Computed values

At the ωB97M-V/SMD//B3LYP-D4 with no outer waters level, [Al(HP$_{2}$O$_{7}$)(OH)(H$_{2}$O)$_{3}$]⁻(aq) (octahedral, singlet, ligand bound by 2 phosphoryl O, protonated at phosphoryl O; ligand, in any protonation state: pyrophosphate) shows a HOMO energy of -10.041 eV, a LUMO energy (may be a diffuse state) of 0.545 eV, a continuum solvation energy of -518.3 kJ/mol and a dipole moment (about the center of mass) of 28.96 D.